- hexagonal MoTe$_2$(0001)/Ba$_3$Nb$_2$O$_8$(0001) interface: r²SCAN+rVV10 work of separation 0.313 J m-2, shortest distance across the interface 3.76 Å, interface dipole 0.635 eV